Si(111):H (1 H per top Si) after H → Br exchange at 0.9 sites/nm², recoil ejection of Br from the surface, outermost Br atom with 1 Br-Si bond to the surface, recoil along the outward surface normal, 1.15 nm² cell, 0 K by r2SCAN => interatomic distance in the Br–Si bond to the surface before momentum transfer 2.26 Å, net Bader charge of the kicked bromine atom prior to recoil -0.67 e